Simulation summary

Q: What does r2SCAN0 give for AgCa₁₅O₁₆ (C2/m) (remark: the magnetic order is undecided)?
A: The maximum on-site magnetic moment is 0.45 μB, the magnetization is 0.03 T and the energetic preference for ferromagnetism over the lowest-lying alternative ordering is 0.0 meV per magnetic atom.

Q: What does r2SCAN give for AlSc₂Cu₇Ba₄O₆ (Imm2)?
A: The atomic volume is 16.8 A^3/atom.